Relaxed structures from a DFT study of one Pt atom on free-standing pristine monolayer 1H-WSe2, at 4% biaxial tension

They can include metastable forms and reference structures, such as a clean host or a free molecule. Learned potentials proposed many of the starting structures, and made any amorphous part.

A slab (PtSe54W27), relaxed in r2SCAN+rVV10:
82
Lattice="15.4402 8.9144 0 -15.4402 8.9144 0 0 0 17" pbc="T T F"
Se -3.394 4.142 6.797
Se 0.057 4.107 6.843
Se 8.331 6.78 6.782
Se -11.834 6.86 6.827
Se -1.662 1.219 6.856
Se 3.425 3.97 6.88
Se 11.757 6.807 6.863
Se -8.496 6.878 6.866
Se 5.085 6.912 6.875
Se -5.121 6.955 6.878
Se -1.681 7.009 6.877
Se 1.725 6.996 6.863
Se -10.268 9.844 6.881
Se 10.392 9.802 6.937
Se -13.63 9.928 6.895
Se -6.873 9.86 6.862
Se -3.436 9.916 6.88
Se 3.471 9.906 6.867
Se 6.898 9.871 6.874
Se 0.026 9.951 6.887
Se -8.649 12.788 6.871
Se -5.234 12.8 6.877
Se 1.805 12.845 6.856
Se 5.224 12.834 6.886
Se 8.642 12.821 6.878
Se -1.724 12.872 6.879
Se 0.192 15.759 6.945
W 0.117 2.219 8.5
W -3.39 2.33 8.5
W -8.492 4.912 8.5
W 5.118 4.926 8.5
W -5.105 4.974 8.5
W -1.679 5.035 8.5
W 1.73 5.039 8.5
W 9.898 7.616 8.5
W -13.417 7.849 8.5
W -10.198 7.843 8.5
W -6.837 7.907 8.5
W 3.419 7.945 8.5
W 6.796 7.876 8.5
W -3.41 7.953 8.5
W 0.032 7.978 8.5
W 12.26 8.648 8.5
W -8.58 10.826 8.5
W -5.195 10.846 8.5
W 8.616 10.841 8.5
W -11.959 10.895 8.5
W -1.721 10.917 8.5
W 1.786 10.904 8.5
W 5.196 10.853 8.5
W -3.517 13.746 8.5
W 0.072 13.703 8.5
W -6.98 13.791 8.5
W 3.518 13.843 8.5
Pt -0.657 17.4 8.5
Se -1.662 1.219 10.145
Se 3.425 3.97 10.12
Se 11.757 6.807 10.137
Se -8.496 6.878 10.133
Se 5.085 6.912 10.124
Se -5.121 6.955 10.122
Se -1.681 7.009 10.123
Se 1.725 6.996 10.137
Se -10.268 9.844 10.118
Se 10.392 9.802 10.063
Se -13.63 9.928 10.105
Se -6.873 9.86 10.138
Se -3.436 9.916 10.12
Se 3.471 9.906 10.133
Se 6.898 9.871 10.126
Se 0.026 9.951 10.113
Se -8.649 12.788 10.129
Se -5.234 12.8 10.123
Se 1.805 12.845 10.144
Se 5.224 12.834 10.114
Se 8.642 12.821 10.122
Se -1.724 12.872 10.121
Se 0.192 15.759 10.055
Se -3.394 4.142 10.203
Se 0.057 4.107 10.157
Se 8.331 6.78 10.218
Se -11.834 6.86 10.173

A slab (PtSe54W27), relaxed in r2SCAN+rVV10:
82
Lattice="15.4402 8.9144 0 -15.4402 8.9144 0 0 0 17" pbc="T T F"
Se -3.391 4.169 6.676
Se 8.338 6.819 6.665
Se 11.681 6.836 6.739
Se -8.523 6.893 6.738
Se 5.076 6.899 6.745
Se -5.114 6.982 6.749
Se -6.872 9.879 6.745
Se -8.655 12.803 6.739
Se -5.237 12.808 6.716
Se -1.704 1.129 6.799
Se -6.79 3.931 6.751
Se 3.394 3.935 6.768
Se 0.015 4.018 6.775
Se -1.677 7.022 6.766
Se 1.706 6.959 6.752
Se -10.308 9.849 6.765
Se 10.436 9.841 6.811
Se -13.726 9.863 6.819
Se 3.477 9.886 6.768
Se 6.911 9.881 6.751
Se -3.391 9.95 6.769
Se 0.032 9.957 6.789
Se 1.855 12.82 6.775
Se 5.228 12.841 6.775
Se 3.497 15.798 6.817
Se -1.661 12.934 6.888
Se -0.009 15.846 7.242
W 0.074 2.069 8.424
W -3.342 2.363 8.389
W -8.488 4.927 8.377
W 5.106 4.919 8.372
W -5.101 5.003 8.372
W 1.712 5 8.39
W -1.705 5.053 8.389
W 9.924 7.697 8.361
W -10.202 7.865 8.39
W -6.844 7.912 8.367
W 3.416 7.907 8.382
W 6.785 7.882 8.371
W -3.408 7.978 8.385
W 0.036 7.975 8.398
W 12.341 8.668 8.423
W -8.602 10.846 8.371
W -12.011 10.87 8.4
W -5.167 10.874 8.375
W -1.688 10.92 8.418
W 1.797 10.876 8.416
W 5.218 10.855 8.385
W 8.645 10.86 8.365
W -6.964 13.796 8.366
W -3.65 13.773 8.418
W 3.538 13.799 8.432
W -13.536 7.926 8.521
W 0.313 13.721 8.537
Pt -1.681 15.41 9.09
Se 10.43 9.849 9.929
Se -1.716 1.18 10.038
Se -6.785 3.925 9.99
Se 3.414 3.955 10.004
Se 0.015 4.051 10.025
Se -8.495 6.892 10.012
Se 5.087 6.894 10.002
Se -5.127 6.979 9.997
Se -1.688 7.019 10.015
Se 1.719 6.958 10.026
Se -10.279 9.859 10.004
Se -6.876 9.873 9.992
Se -3.426 9.935 10.017
Se 0.038 9.932 10.036
Se 3.506 9.859 10.017
Se 6.927 9.874 9.997
Se -8.651 12.805 9.995
Se -5.288 12.782 10.038
Se 5.277 12.823 10.016
Se 1.747 1.033 10.063
Se -3.405 4.177 10.088
Se 8.342 6.805 10.065
Se -11.82 6.874 10.07
Se 1.948 12.742 10.137
Se -1.667 12.891 10.086
Se 11.598 6.827 10.178
Se 0.487 15.7 10.335
